DFT results

| compound | space group | case | method | result |
|---|---|---|---|---|
| Al1 Ge1 K1 | P-6m2 | temperature: 300, grain: 50 | Boltzmann equation in PET-MAD, on a structure that the potential relaxed and DFT didn't | orientationally averaged κph at T = 300 K from the BTE with MLIP force constants 6.96 W m-1 K-1; largest principal value of the lattice thermal conductivity tensor at 300 K (machine learning interatomic potential, phonon BTE) 9.41 W m-1 K-1; smallest principal value of the MLIP-based BTE lattice thermal conductivity tensor at 300 K 2.07 W m-1 K-1; lattice thermal conductivity anisotropy ratio κ_max/κ_min at 300 K (BTE, machine-learned potential) 4.53; isotopically pure mean κL at 300 K (MLIP, BTE) 7.22 W m-1 K-1; mean ratio of phonon linewidth to phonon frequency at 300 K from the Boltzmann equation with MLIP force constants 1.1 % |
| Ge1 Hg2 O4 | Fddd | temperature: 300 | Boltzmann equation in PET-MAD, on a structure that the potential relaxed and DFT didn't | orientationally averaged κph at T = 300 K from the BTE with MLIP force constants 3.02 W m-1 K-1; largest principal value of the lattice thermal conductivity tensor at 300 K (machine learning interatomic potential, phonon BTE) 4.83 W m-1 K-1; lattice thermal conductivity anisotropy ratio κ_max/κ_min at 300 K (BTE, machine-learned potential) 3.74; isotopically pure mean κL at 300 K (MLIP, BTE) 3.03 W m-1 K-1; mean ratio of phonon linewidth to phonon frequency at 300 K from the Boltzmann equation with MLIP force constants 3.2 %; κC/(κP + κC) at 300 K (phonon BTE, ML potential) 9 % |